First-principles data

According to DFT-LDA, PbCdSeTe in R3m, No. 160 has a bulk modulus of 60 GPa. At the PET-MAD-S 1.6 (machine-learned potential) level, NbVGa<sub>6</sub> in C2/m, No. 12 shows a bulk modulus of 116 GPa.